Simulation summary

Formula; Space group; Case; Theory; Remark; Result
cubic LiRhO2; -; -; PBE; -; wavenumber of the lowest-lying optical phonon at the Brillouin zone centre (negative if imaginary) 103.1 cm^-1
ZrTiSe4; P-4m2; -; WC; -; mean density of states in a window of roughly ±0.2 eV centred on EF 0.129 states/eV per atom
TiTaO4; Cmc2_1; -; PBE; -; magnetization M 0.17 μB/atom
VNbTe4; -; free-standing 2D crystal; PBEsol; -; E_vac − EF 5.02 eV
InAlPAs; P3m1; -; PBE+rVV10L; -; calculated band-gap energy 0.62 eV
SnSiGe2; R3m; -; PET-OMat-S (machine-learned potential); without LO-TO splitting; ω_max(Γ) 365 cm^-1
GeSnSTe; P4/mmm; at 2 GPa; PET-MAD-S 1.6 (machine-learned potential); -; mean atomic volume 25.6 Å³/atom
cobalt chloride (CoCl2); -; free-standing 2D crystal, +1% in-plane uniaxial strain perpendicular to the shortest lattice vector; MACE-MPA-0 (machine-learned potential); -; "strain-induced change in total energy 0.429 meV/atom; in-plane uniaxial stress (+ tensile, − compressive) 0.376 N/m"